Calculated properties

Within r2SCAN meta-GGA, ZnInF3 (Pm-3m) is found to have an isochoric specific heat at 298 K of 0.487 J/(g K).
YPSe3S (P-1) was studied in r2SCAN+rVV10 and r2SCAN, where its strongest infrared line equals 577 cm-1, its strongest infrared line's intensity equals 402 km/mol, its total infrared intensity equals 1422 km/mol and its highest polar longitudinal frequency equals 596 cm-1.